DFT results

vdW-DF3-opt2 gives In$_4$CsI$_5$ (#166) a calculated E$_{gap}$ of 1.59 eV. evGW0@PBEsol gives CdNa$_2$GeSe$_3$Te (#8) a calculated E$_{gap}$ of 1.74 eV. DFT-PBEsol predicts that InLaCa$_2$Si (#107) (ε$_{biax}$ = -1% in the (001) plane) has a calculated E$_{gap}$ of 0.00 eV. hybrid DFT (HSE06) predicts that GdAgOTe (P4/nmm) has a calculated E$_{gap}$ of 2.12 eV. r2SCAN+rVV10 predicts that Ge$_3$Pb$_5$ (#42) has a calculated E$_{gap}$ of 0.00 eV. DFT (r2SCAN) predicts that FeCo2Ru5 (Cmmm) (on the lattice of FeCo2Ni5) has a calculated E$_{gap}$ of 0.00 eV. DFT-PBEsol gives WPb$_3$O$_6$ (#225) (at 1.5 gigapascals) a calculated E$_{gap}$ of 0.00 eV. sX-LDA predicts that hcp Ru (P63/mmc) (+1.6% biaxial strain in the (0001) plane) has a calculated E$_{gap}$ of 0.00 eV. In experiments on unstrained Ru (hexagonal, P63/mmc), the band gap is 0 eV (a metal, no gap). hybrid DFT (HSE06) predicts that silver indium selenide (#160) has a calculated E$_{gap}$ of 0.00 eV. Measurements on AgInSe2 (I-42d) find a band gap of 1.18 eV. LDA+U predicts that TiW2O8 (P-3m1) (on the lattice of ZrW2O8) has a calculated E$_{gap}$ of 2.51 eV. hybrid DFT (HSE06) predicts that Zn$_3$STe$_2$ (#1) has a calculated E$_{gap}$ of 1.38 eV. DFT (r2SCAN) predicts that aluminum titanate (#58) (ε$_{biax}$ = +3% in the (010) plane) has a calculated E$_{gap}$ of 4.10 eV.